Simulation summary

1. MgRhPt$_{2}$B in P4/mmm, #123: DFT (r2SCAN) density of states at the Fermi energy including spin-orbit interaction 0.06 per eV per atom, spin-orbit-corrected cohesive energy E$_{coh}$ 5.23 eV/atom
2. Sc4SnSiC2 in P-6m2: DFT (r2SCAN) density of states at the Fermi energy including spin-orbit interaction 0.20 per eV per atom
3. Y$_{3}$Au$_{2}$Si$_{4}$ in C2/m, #12: DFT (r2SCAN) density of states at the Fermi energy including spin-orbit interaction 0.37 per eV per atom
4. RhPd3Sn4 in Pm: DFT (r2SCAN) density of states at the Fermi energy including spin-orbit interaction 0.25 per eV per atom
5. LiSr$_{2}$Pb$_{2}$ in C2/m, #12: DFT (r2SCAN) density of states at the Fermi energy including spin-orbit interaction 0.45 per eV per atom
6. Ni$_{2}$Ir$_{2}$Cu in P$\bar{1}$, #2: DFT (r2SCAN) density of states at the Fermi energy including spin-orbit interaction 0.98 per eV per atom, spin-orbit-corrected cohesive energy E$_{coh}$ 5.13 eV/atom
7. Pa$_{3}$B$_{2}$C$_{4}$ in Immm, #71: DFT (r2SCAN) density of states at the Fermi energy including spin-orbit interaction 0.42 per eV per atom
8. Pt$_{5}$Zn$_{2}$Al in Pbam, #55: DFT (r2SCAN) density of states at the Fermi energy including spin-orbit interaction 0.36 per eV per atom, spin-orbit-corrected cohesive energy E$_{coh}$ 4.67 eV/atom
9. Ta$_{4}$W$_{3}$Pt in Pmmm, #47: DFT (r2SCAN) density of states at the Fermi energy including spin-orbit interaction 0.52 per eV per atom, spin-orbit-corrected cohesive energy E$_{coh}$ 7.48 eV/atom
10. Au$_{2}$Bi in I4/mmm, #139: DFT (r2SCAN) density of states at the Fermi energy including spin-orbit interaction 0.38 per eV per atom
11. Ba$_{2}$PtGe in P2$_{1}$/m, #11: DFT (r2SCAN) density of states at the Fermi energy including spin-orbit interaction 0.24 per eV per atom
12. Hf3TiZn8 in P3m1: DFT (r2SCAN) density of states at the Fermi energy including spin-orbit interaction 0.34 per eV per atom, spin-orbit-corrected cohesive energy E$_{coh}$ 3.16 eV/atom
13. BaPdAgSn$_{2}$ in I$\bar{4}$m2, #119: DFT (r2SCAN) density of states at the Fermi energy including spin-orbit interaction 0.48 per eV per atom
14. HfB in Cmcm, #63: DFT (r2SCAN) density of states at the Fermi energy including spin-orbit interaction 0.39 per eV per atom, spin-orbit-corrected cohesive energy E$_{coh}$ 6.89 eV/atom
15. CaPt$_{4}$In$_{6}$ in I$\bar{4}$2m, #121: DFT (r2SCAN) density of states at the Fermi energy including spin-orbit interaction 0.42 per eV per atom
16. Ag$_{2}$GaSnTe$_{4}$ in Fmm2, #42: r2SCAN+rVV10 density of states at the Fermi energy including spin-orbit interaction 0.24 per eV per atom
17. Ca$_{2}$Mg$_{5}$Pt$_{3}$ in Cmc2$_{1}$, #36: DFT (r2SCAN) density of states at the Fermi energy including spin-orbit interaction 0.41 per eV per atom, spin-orbit-corrected cohesive energy E$_{coh}$ 3.52 eV/atom
18. MnTh$_{3}$N$_{6}$ in Cmc2$_{1}$, #36: DFT (r2SCAN) density of states at the Fermi energy including spin-orbit interaction 0.27 per eV per atom
19. In$_{4}$SnGeSe$_{8}$ in R3m, #160: r2SCAN+rVV10 density of states at the Fermi energy including spin-orbit interaction 0.26 per eV per atom
20. Sc$_{3}$Pt$_{2}$Sn$_{3}$ in P$\bar{6}$2m, #189: DFT (r2SCAN) density of states at the Fermi energy including spin-orbit interaction 0.42 per eV per atom
21. Y$_{2}$VIr$_{4}$Si$_{3}$ in P$\bar{4}$m2, #115: DFT (r2SCAN) density of states at the Fermi energy including spin-orbit interaction 0.53 per eV per atom, spin-orbit-corrected cohesive energy E$_{coh}$ 6.30 eV/atom
22. Ti$_{3}$Te in P2$_{1}$/m, #11: DFT (r2SCAN) density of states at the Fermi energy including spin-orbit interaction 0.63 per eV per atom
23. Hf$_{3}$Cu$_{4}$Ga$_{2}$ in P$\bar{6}$2m, #189: DFT (r2SCAN) density of states at the Fermi energy including spin-orbit interaction 0.41 per eV per atom
24. Hf$_{3}$Ti$_{2}$Sn$_{3}$ in P6$_{3}$/mcm, #193: DFT (r2SCAN) density of states at the Fermi energy including spin-orbit interaction 0.53 per eV per atom